With transition-state theory on r2SCAN+rVV10, we obtain for the reaction CHO2* → H* + CO2 at a full inhibitor layer of HCOOH (bound by HCOOH → CHO2* + ½ H2; 7.6 per nm²) on clean Ru(0001) surface (lateral cell area: 1.57 nm²) (remark: this method missed its lab check on layers' densities and losses; a higher saddle may lie on the way) a base-10 logarithm of the per-site net rate in s⁻¹ at 150 °C, assuming no competing reactions of 3.6, a base-10 logarithm of the per-site net rate in s⁻¹ at 250 °C, assuming no competing reactions of 5.4, a base-10 logarithm of the per-site net rate in s⁻¹ at 350 °C, assuming no competing reactions of 6.7 and a base-10 logarithm of the per-site net rate in s⁻¹ at 450 °C, assuming no competing reactions of 7.6.

Calculations on the reaction O-[C3H9Si]* + Ru(EtCp)2 → O-Ru(EtCp)* + [C3H9Si]EtCp (Ru(EtCp)2 = bis(ethylcyclopentadienyl)ruthenium) at a full inhibitor layer of (dimethylamino)trimethylsilane (bound by SiMe3(NMe2) + H* → SiC3H9* + C2H7N; 3.0 per nm²), less one molecule per cell, on m-ZrO2(-111) hydroxylated with 4.5 bridging OH nm⁻² (1.33 nm² surface unit cell, gas-phase pressure of 10 Pa) with transition-state theory on HSE06-D3(BJ)//r2SCAN+rVV10 (remark: not checked against measurements; from a constrained structure, not a true saddle; the final products' energy is unknown; with estimated vibrations) yield a base-10 logarithm of the per-site net rate in s⁻¹ at 150 °C, assuming no competing reactions of -53.6, a base-10 logarithm of the per-site net rate in s⁻¹ at 250 °C, assuming no competing reactions of -43.7 and a base-10 logarithm of the per-site net rate in s⁻¹ at 350 °C, assuming no competing reactions of -37.0.

With transition-state theory on r2SCAN+rVV10, we obtain for the reaction [C4H7O]* + Mo(CO)6 → [C4H7O]Mo(CO)5* + CO at a full inhibitor layer of butanal (bound by butanal → C4H7O* + ½ H2; 5.9 per nm²) on clean Mo(110) surface (1.54 nm² surface unit cell, gas-phase pressure of 10 Pa) (remark: not checked against measurements; from a constrained structure, not a true saddle; the final products' energy is unknown; with estimated vibrations) a base-10 logarithm of the per-site net rate in s⁻¹ at 150 °C, assuming no competing reactions of -47.3, a base-10 logarithm of the per-site net rate in s⁻¹ at 250 °C, assuming no competing reactions of -38.9 and a base-10 logarithm of the per-site net rate in s⁻¹ at 350 °C, assuming no competing reactions of -33.2.

With transition-state theory on r2SCAN+rVV10, we obtain for the reaction [C2H3O2]* + MoO2Cl2 → Cl* + [C2H3O2]MoO2Cl* at a full inhibitor layer of acetic acid (bound by AcOH → C2H3O2* + ½ H2; 6.8 per nm²), less one molecule per cell, on bare Co(0001) (1.47 nm² cell, gas at 10 Pa) (remark: not checked against measurements; a lower path may exist; from a constrained structure, not a true saddle; the product can fall back, so it assumes a further step that takes 1 s; the top may be a constrained point on the way into the layer; with estimated vibrations) a base-10 logarithm of the per-site net rate in s⁻¹ at 250 °C, assuming no competing reactions of -3.3, a base-10 logarithm of the per-site net rate in s⁻¹ at 400 °C, assuming no competing reactions of -4.0 and a base-10 logarithm of the per-site net rate in s⁻¹ at 550 °C, assuming no competing reactions of -5.7.

Calculations on the reaction HfCp(OMe)3 → C8H13HfO3* + H* (by C-H scission; HfCp(OMe)3 = (cyclopentadienyl)trimethoxohafnium) at a full inhibitor layer of acetylacetone (enol) (bound by Hacac → C5H7O2* + ½ H2; 2.7 per nm²) on clean W(110) surface (1.48 nm² surface unit cell, gas-phase pressure of 10 Pa) with transition-state theory on r2SCAN+rVV10 (remark: not checked against measurements; assumes that the H is carried off; with estimated vibrations) yield a base-10 logarithm of the per-site net rate in s⁻¹ at 150 °C, assuming no competing reactions of -13.7, a base-10 logarithm of the per-site net rate in s⁻¹ at 250 °C, assuming no competing reactions of -12.5 and a base-10 logarithm of the per-site net rate in s⁻¹ at 350 °C, assuming no competing reactions of -11.7.

Calculations on the reaction O-H* + MoCl5 → O-MoCl4* + HCl at a full inhibitor layer of butylphosphonic acid (bound by BuPO3H2 + OH* → PC4H10O3* + H2O; 3.4 per nm²), less one molecule per cell, on amorphous SiO2 with 4.1 OH per nm² (1.45 nm² cell, gas at 10 Pa) with transition-state theory on rev-vdW-DF2//r2SCAN+rVV10 (remark: not checked against measurements; from a constrained structure, not a true saddle; one patch of a glass that a learned potential made; the separated products may be too high; the slab has a lower form; with estimated vibrations) yield a base-10 logarithm of the per-site net rate in s⁻¹ at 250 °C, assuming no competing reactions of -6.2, a base-10 logarithm of the per-site net rate in s⁻¹ at 400 °C, assuming no competing reactions of -4.3 and a base-10 logarithm of the per-site net rate in s⁻¹ at 550 °C, assuming no competing reactions of -3.6.

Calculations on the reaction CF3C2H4SH → C3H4F3S* + H* (by C-H scission, with the H going to the surface's N) on pristine TiN(100) (1.16 nm² surface unit cell, gas-phase pressure of 10 Pa) with transition-state theory on rev-vdW-DF2//r2SCAN+rVV10 (remark: this method missed its lab check on sticking probabilities; the product can fall back, so it assumes a further step that takes 1 s; with estimated vibrations) yield a base-10 logarithm of the per-site net rate in s⁻¹ at 150 °C, assuming no competing reactions of -12.8, a base-10 logarithm of the per-site net rate in s⁻¹ at 250 °C, assuming no competing reactions of -13.1, a base-10 logarithm of the per-site net rate in s⁻¹ at 350 °C, assuming no competing reactions of -13.2 and a base-10 logarithm of the per-site net rate in s⁻¹ at 450 °C, assuming no competing reactions of -13.3.

Calculations on the reaction [C3H7Cl2Si]* + HfCp(NMe2)3 → NMe2* + [C3H7Cl2Si]Hf(C5H5)(NMe2)2* (HfCp(NMe2)3 = (cyclopentadienyl)tris(dimethylamido)hafnium) at a full inhibitor layer of trichloro(propyl)silane (bound by Si(nPr)Cl3 → SiC3H7Cl2* + Cl*; 2.0 per nm²) on clean Cu(111) surface (1.48 nm² surface unit cell, gas-phase pressure of 10 Pa) with transition-state theory on r2SCAN+rVV10 (remark: not checked against measurements; a product has no bond to the surface, and might desorb; an unconfirmed saddle; other bonds change too; the product can fall back, so it assumes a further step that takes 1 s; with estimated vibrations) yield a base-10 logarithm of the per-site net rate in s⁻¹ at 150 °C, assuming no competing reactions of -11.6, a base-10 logarithm of the per-site net rate in s⁻¹ at 250 °C, assuming no competing reactions of -10.0 and a base-10 logarithm of the per-site net rate in s⁻¹ at 350 °C, assuming no competing reactions of -9.9.